Calculations on CaHgSe2 [R-3m] with EV93 yield a mean electronic dielectric constant ε∞ of 8.722 and an orientationally averaged refractive index in the long-wavelength limit of 2.953.
Calculations on Al1 Ga2 In1 P4 [Cm, No. 8] with PBEsol (remark: doubtful) yield a mean electronic dielectric constant ε∞ of 12.52 and an orientationally averaged refractive index in the long-wavelength limit of 3.539.
With PBEsol, we obtain for H6 Na1 Rb2 Rh1 [P3̄m1, No. 164] a mean electronic dielectric constant ε∞ of 2.932, an orientationally averaged refractive index in the long-wavelength limit of 1.712 and a refractive index difference ne − no of -0.044.
With r²SCAN+D3(BJ)-ATM, we obtain for O9 Si4 Sr1 [P6̄c2, No. 188] a mean electronic dielectric constant ε∞ of 2.682, an orientationally averaged refractive index in the long-wavelength limit of 1.638 and a refractive index difference ne − no of -0.014.
Calculations on Cu2 Lu1 O2 S2 Sc1 [P4mm, No. 99] with PBEsol (remark: doubtful: two programs disagree under PBEsol) yield a mean electronic dielectric constant ε∞ of 8.355 and an orientationally averaged refractive index in the long-wavelength limit of 2.890.
With r²SCAN+D3(BJ), we obtain for Ga1 In1 N4 Y2 [R3m, No. 160] (+3.6% uniaxial strain parallel to [112̄0]) (remark: doubtful) a mean electronic dielectric constant ε∞ of 6.931 and an orientationally averaged refractive index in the long-wavelength limit of 2.633.
Calculations on Al1 Ga1 Sr1 Te4 [P4/nbm, No. 125] with PBEsol (remark: doubtful) yield a mean electronic dielectric constant ε∞ of 8.970 and an orientationally averaged refractive index in the long-wavelength limit of 2.995.
With PBEsol, we obtain for ordered In₀.₄Al₀.₆N [R3m, No. 160] (at 5 gigapascals) (remark: doubtful) a mean electronic dielectric constant ε∞ of 5.913 and an orientationally averaged refractive index in the long-wavelength limit of 2.432.